Simulation summary

| Crystal | Space group | Case | Method | Result |
|---|---|---|---|---|
| Mg2Cd3S5 | Imm2 | -1% biaxial strain in the (100) plane | r2SCAN meta-GGA | strain energy per atom 1.374 meV per atom; avg. in-plane stress (+ = tension) -0.907 GPa |
| Sr2PtAl | No. 160 | +2% uniaxial strain parallel to [11-20] | MACE-MPA-0 (machine-learned potential) | strain energy per atom 1.310 meV per atom; uniaxial stress (tension positive) 0.636 GPa |